DFT results

When Cl_O in amorphous In-Ga-Zn-O (In:Ga:Zn = 10:1:1) (at an O site with original In–O bond lengths of 2.01, 2.12 and 2.14 Å) is calculated with DD-PBE0 (remark: a learned potential made the glass; not checked against measurements; one site in one model; includes a lasting rearrangement of the glass), the reaction energy E_r for occupying the vacant O site from ½Cl2 (charge state going from 0 to +1, electron chemical potential at the CBM, negative if downhill) is -1.43 eV and the reaction energy E_r for occupying the vacant O site from ½Cl2 (charge state going from +2 to +1, electron chemical potential at the CBM, negative if downhill) is -2.32 eV. When fluorine incorporated in place of oxygen in an amorphous In-Ga-O network (In-to-Ga ratio of 1 to 5) (O site, first coordination shell in the undefected structure: 2 Ga (1.84, 1.87 Å) + 1 In (2.09 Å)) is calculated with HISS (remark: a learned potential made the glass; not checked against measurements; one site in one model; includes a lasting rearrangement of the glass), the reaction energy E_r for occupying the vacant O site from ½F2 (charge state going from 0 to +1, electron chemical potential at the CBM, negative if downhill) is -4.75 eV. When chlorine incorporated in place of oxygen in an amorphous Ga-Zn-O network (Ga-to-Zn ratio of 5 to 1) (mean of the values at the individual sites) is calculated with HSE06 (relaxed in HSE06) (remark: a learned potential made the glass; not checked against measurements; the sites that gave a value needn't be typical), the reaction energy E_r for occupying the vacant O site from ½Cl2 (charge state going from +2 to +1, electron chemical potential at the CBM, negative if downhill) is -1.69 eV.